Within PBEsol on r²SCAN+rVV10 geometries, a ferroelectric Pca2_1 Hf0.5Zr0.5O2(001) film sandwiched between Ti-terminated TiN(111) electrodes under short-circuit conditions (8 cation planes thick, ordered alloy, rock-salt TiN strained to fit the film, abrupt single-domain model, polarization counted from cubic fluorite, with 1/2 O removed for each outermost cation at its top interface, at the top electrode) (remark: the same calculation in r2SCAN+rVV10 missed its lab check; includes any change in the interface's bonding) is found to have a switching-induced shift of the electron injection barrier (P away from minus toward the electrode) of 0.59 eV.